Computed values

Compound & Space group & Case & Theory & Result & measured \\
\hline
rhombohedral InGa₂Al₂Sb₅ & R3m & - & PBEsol & density 5.067 g/cm3; nearest-neighbor distance averaged over all atoms 2.671 Å; unit-cell edge length a 4.395 Å; unit-cell parameter c 53.89 Å; average Sb-site bond length (4 nearest neighbors) 2.693 Å & - \\
cubic SnCu₃Hf₄O₁₂ & Im-3 & - & PBEsol & density 8.764 g/cm3; nearest-neighbor distance averaged over all atoms 2.032 Å; unit-cell edge length a 7.723 Å; average Cu-site bond length (4 nearest neighbors) 1.972 Å & - \\
ideal beta-cristobalite GeO₂ & Fd-3m & -2% (110) biaxial strain & PBEsol & density 2.750 g/cm3; nearest-neighbor distance averaged over all atoms 1.724 Å; minimum first-shell coordination distance d_min of Ge 1.720 Å; distance from Ge to its farthest first-shell neighbor 1.731 Å; strain perpendicular to the (110) plane 2.182 % & unstrained GeO2 (phase not stated): density = 4.228 g/cm³ (given as specific gravity) \\
BeTe & Fm-3m & - & PBE & density 5.910 g/cm3; nearest-neighbor distance averaged over all atoms 2.677 Å; unit-cell edge length a 5.355 Å; minimum nearest-neighbour distance for Be 2.677 Å & BeTe (F-43m): density = 5.09 g/cm³ \\
cubic PdMg₂ & Fm-3m & - & PBE & density 4.075 g/cm3; nearest-neighbor distance averaged over all atoms 2.737 Å; unit-cell edge length a 6.322 Å; average Mg-site bond length (4 nearest neighbors) 2.737 Å & - \\
RuCoNiAl6 & P3m1 & - & PBE & density 4.455 g/cm3; nearest-neighbor distance averaged over all atoms 2.460 Å; unit-cell edge length a 4.052 Å; unit-cell parameter c 9.975 Å; mean first-shell distance at the Al site 2.686 Å & - \\
hexagonal NbPF & P-6m2 & - & PBE+D3(BJ) & density 5.134 g/cm3; nearest-neighbor distance averaged over all atoms 2.414 Å; unit-cell edge length a 2.893 Å; average F-site bond length (3 nearest neighbors) 2.238 Å & - \\
orthorhombic TaTiW₂ & Pmmm & - & r²SCAN & density 15.05 g/cm3; nearest-neighbor distance averaged over all atoms 2.762 Å; unit-cell edge length a 3.188 Å; cell length b 4.511 Å; unit-cell parameter c 4.576 Å; average Ti-site bond length (8 nearest neighbors) 2.775 Å & - \\